Calculated properties

- amorphous InGaZnO4 of low density (5.53 g/cm³), O atom (neighbours Ga at 1.82 Å (which has 4 O), Ga at 1.89 Å (4 O), In at 2.18 Å (6 O); 2.99 Å from the defect) at an O vacancy holding one H (charge +1; as H on metal; the missing O was bonded to 1 Ga and 2 Zn; nearest metals Ga at 1.7 Å, Zn at 2.0 Å, Ga at 3.0 Å, Zn at 3.1 Å and Ga at 3.7 Å): HSE06 on r2SCAN geometries (remark: such values missed their lab check; a learned potential made the glass) NQCC C_Q for ¹⁷O 4.95 MHz, electric field gradient asymmetry parameter 0.43